formula & space group & functional & compression modulus [GPa] \\
\hline
monoclinic Ni2Sb4Sr3 & No. 12 & r2SCAN+rVV10 & 52 \\